Simulation summary

At the r2SCAN+rVV10 level, cubic ZrN(100)/δ-NbN(100) shows a work of interfacial separation of 3.29 J/m2, a shortest interatomic distance across the interface of 2.19 Å and a contact potential difference (CPD) of -1.20 eV. According to r2SCAN+rVV10 with HSE06 band edges, a cubic ScN(100)/trigonal CaMg2N2(0001) stack has a valence band offset of ScN with respect to CaMg2N2 of 0.127 eV and a conduction band offset of ScN with respect to CaMg2N2 of -2.26 eV. At the r2SCAN+rVV10 level, cubic NaBr(100)/tetragonal AuI(001) shows a work of interfacial separation of 0.179 J/m2, a shortest interatomic distance across the interface of 3.91 Å and a dipole-induced potential shift at the interface of 0.0611 eV. According to r2SCAN+rVV10, hexagonal Ru(10-10)/cubic NaCl(100) has a shortest interatomic distance across the interface of 2.61 Å and a dipole-induced potential shift at the interface of 1.72 eV. According to r2SCAN+rVV10, trigonal Ti6O(10-10)/cubic BAs(110) (remark: this method failed a lab check: work of separation) has a work of interfacial separation of 3.43 J/m2. According to r2SCAN, the calcium magnesium phosphide Ca2MgP2 [Cmc21] has a crystallographic density Dx of 2.35 g/cc, an energy above the convex hull of competing phases of -9 meV atom⁻¹ and a cohesive energy (E_coh) of 3.78 eV per atom. According to r2SCAN+rVV10, B2F4 [P21/c] has a total magnetic moment per atom of 0.00 μB per atom. According to r2SCAN with HSE06 band edges, Y3Au/Al2O3 (remark: a learned potential made the glass; doubtful) has a hole injection barrier of 5.03 eV. According to r2SCAN+rVV10 with HSE06 band edges, Fd-3m La2Zr2O7(110) on P21/c As2Se3(010) has a valence band offset of La2Zr2O7 with respect to As2Se3 of -1.12 eV and a conduction band offset of La2Zr2O7 with respect to As2Se3 of 2.46 eV. According to r2SCAN+rVV10, Im-3m Fe(110) on I-42d CuAlSe2(110) (remark: this method failed a lab check: work of separation) has a work of interfacial separation of 2.09 J/m2. At the HSE06 with r2SCAN's spin-orbit shift level, a vertical W0.75Mo0.25Se2/WS2 heterostructure of monolayers shows a calculated energy gap of WS2 of 2.04 eV and a calculated energy gap of W0.75Mo0.25Se2 of 1.74 eV. At the HSE06+SOC level, the Cd0.6875Zn0.3125Se/Cd0.75Mg0.25S0.75Se0.25 heterojunction on InP(001) shows a conduction band offset of Cd0.75Mg0.25S0.75Se0.25 with respect to Cd0.6875Zn0.3125Se of 0.177 eV, a valence band offset of Cd0.6875Zn0.3125Se with respect to Cd0.75Mg0.25S0.75Se0.25 of 0.596 eV, a calculated energy gap of Cd0.6875Zn0.3125Se of 1.56 eV and a calculated energy gap of Cd0.75Mg0.25S0.75Se0.25 of 2.33 eV. At the r2SCAN+rVV10 level, the Au(111)–HfN(110) interface shows a work of separation (WoS) of 3.16 J/m2, a work of adhesion (capped at twice the metal surface energy) of 2.45 J/m2, a Young's contact angle of 0 degrees and an interface distance d_int of 2.32 Å. At the r2SCAN+rVV10 level, rhombohedral PdCoO2(01-12)/hexagonal Ti2InN(10-10) shows a work of interfacial separation of 1.65 J/m2, a shortest interatomic distance across the interface of 1.97 Å and a contact potential difference (CPD) of 1.01 eV. At the r2SCAN level, PbGe15O32 [Cmmm] shows a total magnetic moment per atom of 0.00 μB per atom. At the r2SCAN+rVV10 level, orthorhombic LaCrO3(100)/cubic SrTiO3(110) shows a work of interfacial separation of 3.32 J/m2, a shortest interatomic distance across the interface of 1.92 Å and a dipole-induced potential shift at the interface of -0.194 eV. At the r2SCAN+rVV10 level, P63mc AlN(10-10) on I4/m CsAgO(100), fit 2 shows a work of interfacial separation of 1.08 J/m2, a shortest interatomic distance across the interface of 1.73 Å and a dipole-induced potential shift at the interface of 1.75 eV. At the r2SCAN+rVV10 level, cubic ZrMo2(111)/trirutile MgSb2O6(101) shows a shortest interatomic distance across the interface of 2.00 Å and a dipole-induced potential shift at the interface of -1.59 eV. At the r2SCAN+rVV10 level, rhombohedral LiRhO2(0001)/corundum-type Mg4Nb2O9(0001) shows a work of interfacial separation of 2.04 J/m2, a shortest interatomic distance across the interface of 1.97 Å and a dipole-induced potential shift at the interface of -1.11 eV. According to r2SCAN, the Sc-Cu-Bi compound Sc5Cu2Bi [P4/mmm] has a total magnetic moment per atom of 0.00 μB per atom. At the HSE06+SOC level, Al0.3125Ga0.6875As/Ge on GaAs0.625P0.375(110) shows a valence band offset of Al0.3125Ga0.6875As with respect to Ge of -0.799 eV, a calculated energy gap of Al0.3125Ga0.6875As of 1.72 eV and a calculated energy gap of Ge of 0.607 eV. At the r2SCAN+rVV10 with HSE06 band edges level, a film of cubic CoSi2(111) on hexagonal AlN(0001)A, coincidence cell 3 (remark: this method failed a lab check: a barrier's change between two metals on one substrate) shows an electron injection barrier of 2.57 eV and a hole injection barrier of 3.07 eV. At the r2SCAN+rVV10 level, tetragonal SrS2(112)/spinel ZnCr2O4(110) shows a work of interfacial separation of 1.97 J/m2, a shortest interatomic distance across the interface of 2.39 Å and a dipole-induced potential shift at the interface of -1.02 eV. At the r2SCAN+rVV10 level, cubic MgSe(100)/hexagonal MgTe(10-10), coincidence cell 2 shows a work of interfacial separation of 0.485 J/m2, a shortest interatomic distance across the interface of 2.67 Å and a dipole-induced potential shift at the interface of -0.947 eV. According to HSE06+SOC, GaAs0.5625Sb0.4375/In0.5625Ga0.4375As on InP(001) has a conduction band offset of In0.5625Ga0.4375As with respect to GaAs0.5625Sb0.4375 of -0.431 eV, a valence band offset of GaAs0.5625Sb0.4375 with respect to In0.5625Ga0.4375As of 0.341 eV, a calculated energy gap of GaAs0.5625Sb0.4375 of 0.690 eV and a calculated energy gap of In0.5625Ga0.4375As of 0.601 eV. At the r2SCAN+rVV10 level, the Ti(0001)–YF3(010) interface (remark: this method failed a lab check: a work of adhesion's change between two substrates) shows a work of separation (WoS) of 0.940 J/m2, a work of adhesion (capped at twice the metal surface energy) of 0.943 J/m2 and a Young's contact angle of 127 degrees. According to r2SCAN+rVV10 with HSE06 band edges, Fm-3m BaS(100) on Pnnm OsSb2(110) has a valence band offset of BaS with respect to OsSb2 of -0.734 eV and a conduction band offset of BaS with respect to OsSb2 of 1.45 eV. At the r2SCAN level, the Ta-W-Zn compound Ta2WZn [Fm-3m] shows a crystallographic density Dx of 15.35 g/cc, an energy above the convex hull of competing phases of 182 meV atom⁻¹, a cohesive energy (E_coh) of 6.28 eV per atom and a Fermi-level density of states of 0.19 per eV per atom. At the r2SCAN+rVV10 level, rutile IrO2(101)/trirutile ZnSb2O6(101), coincidence cell 2 (remark: this method failed a lab check: work of separation) shows a work of interfacial separation of 1.56 J/m2. At the r2SCAN+rVV10 with HSE06 band edges level, a vertical MoSSe/ZrS2 heterostructure of monolayers shows a conduction band offset of MoSSe with respect to ZrS2 of 1.33 eV. According to HSE06+SOC, the CdTe/Zn0.3125Cd0.5625Mg0.125Te heterojunction on CdTe(110) has a conduction band offset of Zn0.3125Cd0.5625Mg0.125Te with respect to CdTe of 0.0744 eV, a valence band offset of CdTe with respect to Zn0.3125Cd0.5625Mg0.125Te of 0.0274 eV, a calculated energy gap of CdTe of 1.27 eV and a calculated energy gap of Zn0.3125Cd0.5625Mg0.125Te of 1.37 eV. According to r2SCAN+rVV10, cubic CaO(100)/c-BN(100), coincidence cell 2 has a work of interfacial separation of 1.60 J/m2, a shortest interatomic distance across the interface of 1.43 Å and a dipole-induced potential shift at the interface of -2.80 eV.